Calculated properties

cubic Y₂O₃, complex formed by substitutional calcium on the yttrium site and substitutional calcium on the yttrium site (Ca_{Y}–Ca_{Y}), charge -1, spin 1/2, on the Y site with 6 O at a mean 2.28 Å and the Y site with 6 O at a mean 2.28 Å, about C1 symmetry, nucleus: Y with 6 O at 2.25 to 2.29 Å, 2.29 Å from the atom with the most spin
functional: r2SCAN on HSE06 geometries
remark: this charge is never the stable one; the isotropic part lacks core polarization
isotropic ⁸⁹Y hyperfine coupling a: 7.68 MHz
axial ⁸⁹Y hyperfine coupling b (A∥ = a + 2b): -0.15 MHz